Simulation summary

Calculations on Pt(MeCp)Me3 adsorbed on Si(111), with one H on each top Si atom (coverage 0.87 per nm², intact) with r2SCAN+rVV10 yield a shortest nonbonded distance from adsorbate Pt to surface H of 3.23 Å.